DFT results

Q: What does DD-PBE0 on HSE06 geometries give for Ru on Ga's site in wurtzite GaN [P63mc] (charge 0, spin 1/2, about Cs symmetry, nucleus: Ga with 4 N at 1.93 to 1.96 Å, 6.39 Å from the atom with the most spin, mean of 2 alike)?
A: The C_Q(⁶⁹Ga) is 3.75 MHz and the spin-up minus spin-down electron count in the atom's Voronoi cell is 0.002 electrons.

Q: What does r2SCAN on HSE06 geometries give for Al on Ga's site next to Mg on Ga's site in β-Ga2O3 [C2/m] (charge 0, spin 1/2, on the Ga site with 6 O at a mean 2.00 Å and the Ga site with 6 O at a mean 2.00 Å, about C1 symmetry, nucleus: Ga with 4 O at 1.81 to 1.93 Å, 1.93 Å from the atom with the most spin)?
A: The C_Q(⁶⁹Ga) is 30.3 MHz and the spin-up minus spin-down electron count in the atom's Voronoi cell is -0.006 electrons.